DFT-r2SCAN run on orthorhombic Pd2Mg5Ca (space group Immm) finished: stiffness matrix element C44 = 12.5 GPa, stiffness matrix element C55 = 30.7 GPa, stiffness matrix element C66 = 31.3 GPa
r2SCAN+rVV10 shifted to the HSE06 gap run on C6H7BrN2O2 (space group Fdd2) finished: direct-transition absorption onset at α = 1 × 10⁴ cm⁻¹ = 3.14 eV, calculated E_onset − E_g = 0.03 eV, direct-transition absorption onset at α = 10 × 10⁴ cm⁻¹ = 4.14 eV, direct absorption coefficient at 589 nm = 0.00 per μm, maximum theoretical PV efficiency for a 0.5-micrometer-thick absorber (direct absorption only) = 3.1 %
r2SCAN+rVV10 run on triclinic C14H9F3N3 (space group P-1) finished: number of 2p electrons per carbon atom in filled states = 2.6, mean energy of the filled carbon 2p states measured from the valence band edge = -5.93 eV, number of 1s electrons per hydrogen atom in filled states = 0.7, mean energy of the filled hydrogen 1s states measured from the valence band edge = -6.71 eV, number of 2p electrons per nitrogen atom in filled states = 3.1, mean energy of the filled nitrogen 2p states measured from the valence band edge = -5.36 eV
DFT-r2SCAN run on orthorhombic AlGa5Mg2 (space group Pbam) finished: calculated electronic band gap = 0.00 eV
DFT-r2SCAN run on rhombohedral W3CeCs2O12 (space group R-3m) finished: density of states effective mass for electrons = 14 m0, CB effective density of states at room temperature = 1.4e+21 per cm³, energy of the next conduction band above the lowest one = 0.00 eV, hole eff. mass = 2.4 m0, m_dh* = 2.7 m0, VB effective density of states at room temperature = 1.1e+20 per cm³
DFT-r2SCAN run on V5WCr6 (space group Cmmm) finished: average atomic basin volume of vanadium from Bader analysis = 11.3 Å^3, average atomic basin volume of tungsten from Bader analysis = 18.5 Å^3, average atomic basin volume of chromium from Bader analysis = 13.3 Å^3
DFT-r2SCAN run on orthorhombic SnAg5La6 (space group Immm) finished: absorption cross section per unit volume of a small sphere in water from 400 to 700 nm = 23 μm²/μm³, absorption cross section per unit volume of a small sphere in water from 700 to 1350 nm = 6.4 μm²/μm³
DFT-r2SCAN run on monoclinic cesium sodium hexacyanoferrate(III) (space group P21/c) finished: E_f = -0.20 eV/atom